Calculated properties

- AgAu$_{2}$, (0001)-oriented slab, ~14 Å thick ({111} of the parent cubic lattice), outermost Au replaced by Pd: WC density of states within about 0.2 eV of the Fermi energy 0.458 states/eV per atom
- NiSiTa [F$\bar{4}$3m]: PBE density of states within about 0.2 eV of the Fermi energy 0.711 states/eV per atom, Fermi velocity averaged over the Fermi surface 3.896 10⁵ m/s
- Co$_{2}$FeMn [Immm], (010) slab, film 4.1 angstroms in thickness: PBEsol density of states within about 0.2 eV of the Fermi energy 0.941 states/eV per atom, spin polarisation in the vicinity of the Fermi level -43.74 %, maximum site-projected spin moment 3.571 Bohr magnetons
- Au$_{2}$Y$_{3}$ [P4/mbm]: PW91 density of states within about 0.2 eV of the Fermi energy 1.223 states/eV per atom
- HfTiSi2 [Pmc21], (010) surface, 10.2 Å film: PBE density of states within about 0.2 eV of the Fermi energy 0.682 states/eV per atom
- PdPtZn$_{2}$ [Cmcm], (001) slab, film 4.0 angstroms in thickness: PBEsol (remark: doubtful) density of states within about 0.2 eV of the Fermi energy 0.343 states/eV per atom
- CoRh [R$\bar{3}$m]: PBE density of states within about 0.2 eV of the Fermi energy 1.397 states/eV per atom, Fermi velocity averaged over the Fermi surface 3.496 10⁵ m/s, spin polarisation in the vicinity of the Fermi level -40.12 %, maximum site-projected spin moment 2.002 Bohr magnetons
- Ti2TaAl3 [Pmmm]: PBEsol density of states within about 0.2 eV of the Fermi energy 0.640 states/eV per atom, shear modulus (VRH average) 76.71 GPa, VRH Young's modulus 193.7 GPa
- ThCr2Si2-type Co$_{2}$LaP$_{2}$, (101) slab, film 7.1 angstroms in thickness: PBE density of states within about 0.2 eV of the Fermi energy 0.592 states/eV per atom, maximum site-projected spin moment 0.000 Bohr magnetons
- fcc aluminum, (001) slab, film 10.0 angstroms in thickness: LDA density of states within about 0.2 eV of the Fermi energy 0.470 states/eV per atom
- PtS$_{2}$Te$_{2}$Zr [Pm]: rev-vdW-DF2 density of states within about 0.2 eV of the Fermi energy 0.193 states/eV per atom
- B2 MgY [Pm$\bar{3}$m], (110) slab, film 13.4 angstroms in thickness: PBE density of states within about 0.2 eV of the Fermi energy 1.271 states/eV per atom